DFT results

When a Zn atom (bonded to 4 O; 3.00 Å from the defect) at an O vacancy holding one H (charge -1; as H on metal; the missing O was bonded to 2 In and 2 Zn; nearest metals In at 1.3 Å, In at 1.7 Å, In at 2.8 Å, Zn at 3.8 Å and Ga at 3.8 Å) in In-Ga-Zn oxide (amorphous, 3:1:2 metal atomic ratio) is calculated with r²SCAN (remark: such values missed their lab check; a learned potential made the glass; metals trap two of the electrons, and in HSE06 such forms are almost never as stable as charge +1), the ⁶⁷Zn quadrupole coupling constant (C_Q) is -10.3 MHz and the quadrupolar asymmetry is 0.37.
When a Ga atom (bonded to 4 O at 1.83 to 1.93 Å) in amorphous InGaZnO4 of low density (5.24 g/cm³) (defect-free, quenched sample 8) is calculated with HSE06 on r²SCAN geometries (remark: such values missed their lab check; a learned potential made the glass), the ⁷¹Ga quadrupole coupling constant (C_Q) is -11.6 MHz.
When a regular Si-Ge bond near the interface of SiO2 on Ge(001) (0.2 Å into the amorphous SiO2 from interface 2, total charge 0, reaction: Si-Ge + H2 → Si-H + H-Ge) is calculated with HSE06 + transition-state theory with a kT/h prefactor (remark: one path at one site in one model; not checked against measurements), the decadic logarithm of the ZPVE-corrected rate constant of the reverse reaction in s⁻¹ at 125 °C is -2.4 and the decadic logarithm of the ZPVE-corrected rate constant of the reverse reaction in s⁻¹ at 400 °C is 4.1.
When the etch step (*Si)(*SiH)2Si(OH) + H2O(g) + H2O(g) → (*SiH)2Si(OH)2 + *SiH + H2O(g) (H2O breaking the Si-Si back bond, with a second H2O as the proton's relay) on Si(110) with a monolayer of H (one on each outermost Si atom) (1.25 nm² supercell) is calculated with transition-state theory on HSE06-D3(BJ)//r²SCAN+rVV10 with a ωB97M-V cluster correction (remark: r2SCAN+rVV10 missed its lab check on barriers; a higher saddle may lie on the way), the log10 of the rate constant in s⁻¹ for passage from the adsorbed state through the TS at 25 °C is -17.0, the log10 of the rate constant in s⁻¹ for passage from the adsorbed state through the TS at 250 °C is -5.1 and the log10 of the rate constant in s⁻¹ for passage from the adsorbed state through the TS at 600 °C is 1.1.